Computed values

| Compound | Space group | Method | Remark | Result |
|---|---|---|---|---|
| HgCd2SSe2 | P3m1 | r²SCAN+D3(BJ)+SOC | doubtful: the gap is so narrow that the bands may be inverted | hole mass (harmonic mean over directions) 0.093 m_e |
| Rb2AcYTe2S2 | P2/m | DFT (r2SCAN) | - | hole mass (harmonic mean over directions) 0.467 m_e; highest zone-centre vibration of the computed cell 217.5 cm⁻¹; energy of mixing from Rb2AcYTe4 and Rb2AcYS4 in the P2/m structure 41.43 meV/atom |
| NaTlS (sodium thallium sulfide) | P3m1 | DFT (LDA) | - | hole mass (harmonic mean over directions) 0.733 m_e |
| Rb2GaScO4 (rubidium gallium scandium oxide) | P2/m | DFT-PBEsol | doubtful | hole mass (harmonic mean over directions) 1.179 m_e |
| YScIn2N4 (yttrium scandium indium nitride) | P-42m | DFT-PBEsol | - | hole mass (harmonic mean over directions) 1.010 m_e; shear modulus (Hill average) 37.81 GPa; Young's modulus (Hill average) 103.5 GPa; highest zone-centre vibration of the computed cell 606.5 cm⁻¹; energy of mixing from YSc3N4 and YIn3N4 in the P-43m structure 1.714 meV/atom; Poisson's ratio (Hill average) 0.369 |
| MgGaInSe2Te2 | C2 | r²SCAN+rVV10 | doubtful | hole mass (harmonic mean over directions) 0.289 m_e |
| Li2CdZnSb2 (lithium cadmium zinc antimonide) | R3m | WC | doubtful: the gap is so narrow that the bands may be inverted | hole mass (harmonic mean over directions) 0.074 m_e |
| KIF6 | R-3 | r²SCAN+D4 | - | hole mass (harmonic mean over directions) 4.063 m_e |
| KIrSe2 (potassium iridium selenide) | P-3m1 | DFT (r2SCAN) | - | hole mass (harmonic mean over directions) 0.954 m_e |
| BaSbO3 | P-1 | DFT (LDA) | doubtful | hole mass (harmonic mean over directions) 0.643 m_e |
| MgZnPb2Br8 | C2/m | vdW-DF-cx+U | - | hole mass (harmonic mean over directions) 0.862 m_e |
| CrGaNb2O8 (chromium gallium niobium oxide) | C2/m | DFT (r2SCAN) | doubtful | hole mass (harmonic mean over directions) 4.402 m_e |